r2SCAN+rVV10 predicts that AgGaSnS4 (I-4) has an E<sub>form</sub> of -0.54 eV per atom.